compound & system & theory & remark & energy of segregation from the most favorable bulk Ir site (negative for exothermic segregation) [eV] \\
\hline
interstitial C at the asymmetric 52.2° grain boundary (3 -4 0)/(2 -11 10) (Σ75) in fcc Ir & site ranked 51 of 160 from the most stable by a learned potential, 0.9 solute atoms per nm² & DFT-PBEsol & not checked against measurements & -0.95 \\